- Ba$_2$Zr$_2$O$_5$ [P4/mmm]: r2SCAN meta-GGA solar absorptivity of the opaque material 79 %, T$_{vis}$ of a 10 nm film 83 %, width of the photon-energy range with hyperbolic dispersion 0.00 eV, average interband ε₂ between 800 and 2500 nm 8.2
- CaAuSb [P63/mmc]: r2SCAN meta-GGA solar absorptivity of the opaque material 53 %, T$_{vis}$ of a 10 nm film 20 %, width of the photon-energy range with hyperbolic dispersion 0.00 eV, average interband ε₂ between 800 and 2500 nm 8.2